Computed values

amorphous Ga-Zn-O with Ga:Zn = 2:1, Ga atom (bonded to 5 O at 1.89 to 2.00 Å), no defects, quench #8 by r2SCAN with semicore states (remark: such values missed their lab check; a learned potential made the glass) -> quadrupole coupling C_Q of ⁷¹Ga 17.8 MHz
the reaction SiHN(CH2CH(CH3)(O))(CH3)2* → dmap* + SiH* on Ni(111), dmap: 1-dimethylamino-2-propoxide by harmonic transition-state theory on RPBE//rev-vdW-DF2 -> log10 of the forward rate constant in s⁻¹ (200 °C) 12.3, log10 of the forward rate constant in s⁻¹ (300 °C) 12.5, log10 of the forward rate constant in s⁻¹ (400 °C) 12.6, log10 of the backward rate constant in s⁻¹ (300 °C, per site at unit coverages) 10.6
hydroxylated h-La₂O₃(0001) with 10.0 OH/nm², reaction O-H* + Ta(NMe2)5 → O-Ta(NMe2)4* + HNMe2 (first ligand exchange), 1.20 nm² supercell by transition-state theory on HSE06-D3(BJ)//r2SCAN+rVV10 (remark: r2SCAN+rVV10 missed its lab check on barriers) -> log10 of the rate constant of crossing the barrier in s⁻¹ (from the adsorbed state, 100 °C) 10.7, log10 of the rate constant of crossing the barrier in s⁻¹ (from the adsorbed state, 200 °C) 11.1, log10 of the rate constant of crossing the barrier in s⁻¹ (from the adsorbed state, 300 °C) 11.4, log10 of the rate constant of crossing the barrier in s⁻¹ (from the adsorbed state, 400 °C) 11.6
orthorhombic (Pca2_1) HfO₂(001) ferroelectric capacitor with N-terminated HfN(111) electrodes at zero bias, NaCl-type HfN strained onto a film of 8 cation planes, sharp-interface monodomain model, polarization relative to the cubic CaF₂-type structure by PBEsol on r2SCAN+rVV10 geometries (remark: the same calculation in r2SCAN+rVV10 missed its lab check; the electrode is strained by up to 5.8%; an electrode reconstructed; includes any change in the interface's bonding) -> change in the electron barrier on polarization switching (pointing away from the electrode minus toward it) -0.31 eV
monoclinic zirconia, carbon substituting for oxygen (C_O), O site type: 3 × Zr at mean 2.09 Å, spin polarization 2 μB at q = +2 and 1 μB at q = +1, metastable minimum used for q = +1 by DD-r2SCAN (remark: one charge is never the lowest (negative U); the spin is unsure; the host also self-traps holes; such barriers missed their lab check, and real ones can be far lower) -> classical capture barrier from the configuration-coordinate curves (hole capture at charge +1) 1.33 eV, Marcus capture barrier (hole capture at charge +1) 1.31 eV
atomic H adsorbed on Ru/Si-terminated CsCl-type RuSi(110) precovered with 16.5 Ru per nm², supercell area of 0.97 nm² by RPBE//rev-vdW-DF2 (remark: the same calculation in rev-vdW-DF2 missed its lab check on clean surfaces; the program warned about an electronic state) -> formation energy (against H2(g)) -0.55 eV, change in adsorption energy from the clean surface (positive if weaker) -0.45 eV
cleavage of the Si–N bond of the silicon nitride cluster model Si(NH₂)₃-NH₂ by H₃PO₄ in aqueous solution, 1 M etchant, 4 more waters treated explicitly, associative channel by PBE0-D3(BJ)/SMD//B3LYP-D4 (remark: this method missed its lab check; in ωB97M-V/SMD it lies below a neighboring minimum, so is no barrier from that side) -> Gibbs energy of the third transition state relative to the separated reactants (H transfer, 25 °C) -80.7 kJ/mol
HfO2 (Pca21), Ti on Hf's site next to Zr on Hf's site, charge -2, spin 1, about C1 symmetry, nucleus: Hf with 7 O at 2.06 to 2.23 Å, 3.38 Å from the atom with the most spin by r2SCAN on HSE06 geometries (remark: the electron may be partly the host's own) -> net spin on the atom (in its Voronoi cell) 0.015 electrons
wurtzite AlN (P63mc), Sc on Al's site next to interstitial N, charge 0, Cs symmetry by HSE06 at r2SCAN's lattice -> bond length N-N (at the defect) 1.339 Å
ZrN (zirconium nitride) (Fm-3m), under [210] uniaxial tensile stress by DFT-PBEsol -> true tensile stress (at 15% tensile strain) 33.8 GPa, true tensile stress (at 16.2% tensile strain) 33.9 GPa, true tensile stress (at 17.5% tensile strain) 33.8 GPa, true tensile stress (at 20% tensile strain) 32.7 GPa
rutile titanium dioxide (P4₂/mnm), magnesium–magnesium complex (Mg_Ti–Mg_Ti), charge -1, spin 1/2, about C1 symmetry, nucleus: Mg with 6 O at 1.90 to 2.07 Å, part of the defect, 2.07 Å from the atom with the most spin by DFT-HSE06 (remark: this charge is never the stable one; the isotropic part lacks core polarization) -> principal ²⁵Mg hyperfine value (smallest in size) 1.29 MHz, principal ²⁵Mg hyperfine value (middle in size) 1.88 MHz, principal ²⁵Mg hyperfine value (largest in size) 2.14 MHz
single CuInP₂S₆-type layer of CuInP₂Se₆, at -1% biaxial strain, uniform polarization reversal at fixed lattice, starting with the dipole pointing up, s is the path length over all atoms by r2SCAN+rVV10 (remark: not checked against measurements) -> energy relative to the start at s = 0.28 Å 17.1 meV per 10-atom cell, energy relative to the start at s = 0.55 Å 46.4 meV per 10-atom cell, energy relative to the start at s = 0.83 Å 68.9 meV per 10-atom cell, energy relative to the start at s = 1.1 Å 80.8 meV per 10-atom cell, energy relative to the start at s = 1.39 Å 83.3 meV per 10-atom cell
CH₃OH* + O* → CH₃O* + OH* on Ru(0001) (9.8 O/nm² precoverage), supercell area of 1.02 nm² by rev-vdW-DF2 -> O-H distance in the transition state (breaking bond) 1.31 Å, H-O distance in the transition state (forming bond) 1.14 Å, magnitude of the transition state's imaginary frequency (rigid slab) 644 cm-1, net Bader charge on the adsorbate in the transition state -0.75 e, zero-point correction to the forward barrier -0.14 eV
V_O + F near the Si₄O₅N₂/Si(001) interface, 0.6 angstroms inside the Si₄O₅N₂ (amorphous) from interface 1 by HISS (remark: one site in one model; shallow levels aren't counted) -> stable charge with the Fermi level at the VBM of Si 1 e, stable charge with the Fermi level at the CBM of Si -1 e
amorphous Ga-Zn-O with Ga:Zn = 5:1, Ga atom (bonded to 4 O; 3.65 Å from the defect) at an O vacancy (charge 0; the missing O was bonded to 2 Ga and 1 Zn; nearest metals Ga at 1.2 Å, Ga at 1.6 Å, Zn at 2.5 Å, Ga at 3.1 Å and Ga at 3.3 Å) by DFT-r2SCAN (remark: such values missed their lab check; a learned potential made the glass) -> quadrupole coupling C_Q of ⁷¹Ga -22.3 MHz, field-gradient asymmetry η 0.69
alpha-alumina, tellurium substituting for oxygen (Te_O), spin-polarized, total moment 0 μB at charge state +6 and 1 μB at charge state +5 by DFT-r2SCAN (remark: it has rearranged away from the named sites; the same atoms are lower as another defect; an unsure charge correction; such values missed their lab check) -> emission width at 0 K (electron capture at charge +6) 0.69 eV
MoP (molybdenum phosphide) (P-6m2), beryllium substituting for phosphorus (Be_P) by RPBE on r2SCAN geometries (remark: not checked against measurements) -> solution energy (against bulk Be and bulk P) 1.38 eV
Si₃H₈(ads) → SiH₃SiH₂SiH₂(ads) + H(ads) on WSi₂(112) (tetragonal, Si termination, Cl precoverage 8.0 nm⁻²), supercell area of 1.24 nm² by harmonic transition-state theory on rev-vdW-DF2 (remark: this method missed its lab check on clean surfaces' barriers; the layer has a lower arrangement that the search missed; the surface itself rearranges; counts from the reactant's rearranged layer; the top may be too high, as its layer is in a higher form than the reactant's; may include a further rebuilding of the surface; any barrier to entering the layer is left out) -> log10 of the reaction probability per collision from the gas (300 °C, if the layer doesn't block it) -8.1
gaseous WO2(OtBu)2⁺, doublet, cation of: bis(tert-butoxo)dioxotungsten by ωB97X-D3(BJ) -> zero-point energy 7.037 eV
h-boron nitride (P6₃/mmc), nitrogen-on-boron antisite defect (N_B), at the measured lattice, charge -1, spin 1/2, about Cs symmetry, nucleus: B with 3 N at 1.43 to 1.44 Å, 2.43 Å from the atom with the most spin, mean of 2 alike by r2SCAN on HSE06 geometries (remark: a lower, rearranged state exists; in a test radical the isotropic part was over 25% off the all-electron value) -> isotropic ¹¹B hyperfine coupling a 16.2 MHz, axial ¹¹B hyperfine coupling b (A∥ = a + 2b) 2.11 MHz
amorphous In-Zn-O with In:Zn = 1:5, O atom (neighbours Zn at 1.96 Å (which has 4 O), Zn at 1.98 Å (4 O), Zn at 2.13 Å (4 O), In at 2.17 Å (5 O); 2.84 Å from the defect) at an O vacancy (charge 0; the missing O was bonded to 4 Zn; nearest metals Zn at 1.7 Å, Zn at 1.9 Å, Zn at 2.1 Å, Zn at 2.8 Å and Zn at 2.9 Å), 1 eV smearing, energy calibration from the experimental ZnO peak position by r2SCAN with a full core hole (remark: not checked against measurements; a learned potential made the glass; it may ionize in a larger cell) -> peak cross-section of the O K-edge absorption (1st of 5 peaks) 0.98 Mb, peak cross-section of the O K-edge absorption (2nd of 5 peaks) 0.92 Mb, peak cross-section of the O K-edge absorption (3rd of 5 peaks) 0.89 Mb, peak cross-section of the O K-edge absorption (4th of 5 peaks) 0.44 Mb, peak cross-section of the O K-edge absorption (5th of 5 peaks) 0.40 Mb
gallium at the [1-10] tilt Σ3 (112) symmetric coincidence-site-lattice grain boundary in BCC Mo, one segregated atom for every 0.73 nm² of boundary by DFT-PBEsol (remark: only its sign in r2SCAN was checked against measurements) -> Rice-Wang change in the work of separation per solute atom (negative if embrittling) (solute at its most stable site on either fracture surface) -1.21 eV
zinc-blende GaAs (F-43m), Si on As's site next to a vacancy of Ga, net spin 0 μB at charge -2 and 1 μB at charge -3 by DFT-r2SCAN (remark: the pair isn't bound at some charges; this method missed its lab check) -> transition level above valence band (-2/-3) 0.92 eV, transition level below conduction band (-2/-3) 0.04 eV
Ti₂N (dititanium nitride) (P4₂/mnm), anti-rutile-type structure, in shear on (010) along [001], other stresses relaxed by DFT-r2SCAN -> strain normal to the plane (at 1.4% shear strain) 0.0 %, strain normal to the plane (at 3.5% shear strain) 0.1 %, strain normal to the plane (at 7% shear strain) 0.3 %, strain normal to the plane (at 10.5% shear strain) 1.2 %, strain normal to the plane (at 14% shear strain) 2.0 %, strain normal to the plane (at 17.5% shear strain) 3.1 %
a single Rh adatom on W(100) by transition-state theory on RPBE with r2SCAN+rVV10's prefactor (remark: the same calculation in r2SCAN+rVV10 missed its lab check on barriers; the prefactor is assumed, and may be tenfold off) -> rate per path of exchange with a surface atom (25 °C) 1.5e-12 s⁻¹, rate per path of exchange with a surface atom (100 °C) 1.1e-07 s⁻¹, rate per path of exchange with a surface atom (250 °C) 0.035 s⁻¹, rate per path of exchange with a surface atom (400 °C) 40 s⁻¹
wurtzite zinc oxide, cadmium–vacancy complex (Cd_Zn–V_Zn), most stable configuration on the diffusion path by DFT-r2SCAN (remark: a rival form or path lies close; not checked against measurements) -> relaxation volume (charge -2, Fermi level at the valence band top) 6.3 Å³, relaxation volume (charge -2, Fermi level at the conduction band bottom) 3.0 Å³
4H-SiC (P63mc) with O on 1.56% of the C sites (7.6×10²⁰ cm⁻³), periodic array of neutral dopants, site beside 4 Si (quasi-cubic), at the undoped r2SCAN lattice, site symmetry m, no spin-orbit coupling by LAK on r2SCAN geometries (remark: not checked against measurements; another form is close in energy, and other methods may prefer it) -> shift of the valence band edge on doping (aligned at the host's cores) -0.042 eV, spectral weight kept by the valence band edge 94 %, share of the valence band edge on O 0.7 %, shift of the conduction band edge on doping (aligned at the host's cores) 0.014 eV, spectral weight kept by the conduction band edge 76 %, share of the conduction band edge on O 0.2 %
low-k organosilicate cluster model Si(CH₃)₂O(SiH₂O)₂ (ring), Si-O bond of Si(CH₃)₂-O, aqueous cleavage by HF₂⁻, 1 M etchant, 3 more waters treated explicitly, associative channel by LC-ωPBE-D3(BJ)/SMD//B3LYP-D4 (remark: this method missed its lab check) -> Gibbs energy barrier at 25 °C (largest rise from the reactants or any minimum reached first) 94.0 kJ/mol, log10 of the Eyring rate per bond in s⁻¹ (25 °C, 1 mol/L of etchant) -3.7
cation-codoped polar orthorhombic HfO₂ containing Sc (6.25% of cation sites) and V (6.25% of cation sites), fully relaxed, single Hf₂₈Sc₂V₂O₆₄ SQS by DFT-r2SCAN (remark: not checked against measurements) -> lattice constant a 5.287 Å, lattice constant b 5.007 Å, lattice constant c 5.053 Å
CH₃OH* → CH₃O* + H* on acac-precovered Ir(111) (1.9 acac/nm²), 1.61 nm² cell, acac: acetylacetonate by rev-vdW-DF2 (remark: this method missed its lab check on clean surfaces' barriers; the barrier may be too high, as the path starts above the reactants' lowest state) -> activation barrier from the adsorbed reactant 0.76 eV, reverse activation barrier from the separately adsorbed products 0.64 eV
amorphous form of InGaZnO₄, In atom (neighbours O at 2.00, 2.13 and 2.15 Å; H at 1.73 Å; nearest metal Zn at 3.29 Å; 1.73 Å from the defect) at an O vacancy with one H 3.5 Å away (charge -1; as H on metal; the missing O was bonded to 3 In and 1 Zn; the metals nearest to the vacant site are Zn at 1.5 Å, Zn at 1.7 Å, Zn at 1.8 Å, Zn at 2.4 Å and Zn at 3.2 Å) by DFT-r2SCAN (remark: such values missed their lab check, which had only other elements; a learned potential made the glass; metals trap two of the electrons, and in HSE06 such forms are almost never as stable as charge +1; includes a lasting rearrangement of the glass) -> quadrupole coupling C_Q of ¹¹⁵In -414 MHz, field-gradient asymmetry η 0.25
aqueous oxidation of the Si-Si bond of SiH2-SiH2 in the ring SiH2(SiH2)4 (a cluster model of amorphous silicon) by peracetic acid, explicit solvation by 3 extra waters, 1 molar etchant, oxidation in more than one elementary step by ωB97M-V/C-PCM//B3LYP-D4 (remark: this method missed its lab check; the change with temperature is unreliable) -> log10 of the Eyring rate per bond in s⁻¹ (80 °C, 1 mol/L of etchant) -6.3